| formula | symmetry | theory | cell volume per atom [Å^3/atom] |
|---|---|---|---|
| NaIn2AlF6 | Fm-3m | DFT-r2SCAN | 14.3 |